DFT-PBE run on C2Na2Pt (P-3m1) finished: elastic constant C33 = 440.2 GPa, elastic constant C44 = 8.18 GPa, Poisson's ratio (Hill average) = 0.296
DFT-r2SCAN run on Sb, 2D slab (remark: doubtful: it relaxed to a cell whose proportions differ from the given one's by over 8%) finished: calculated band gap = 0.60 eV
GW (G0W0 from PBE) run on O8SiZr3 (C2/m) finished: calculated smallest direct gap = 4.061 eV
DFT-PBE run on GaAlN2 (P3m1), on the lattice of InAlN2 finished: calculated band gap = 1.68 eV